{"formula": "LaRhAg2 intermetallic", "sg": "I4/mmm", "xc": "r²SCAN", "ε_1 at 633 nm": 14, "imaginary part of the dielectric constant at a wavelength of 633 nm": 17}
{"formula": "LuPtSn intermetallic", "sg": "P-62m", "xc": "r²SCAN", "ε_1 at 633 nm": 5.6, "imaginary part of the dielectric constant at a wavelength of 633 nm": 21}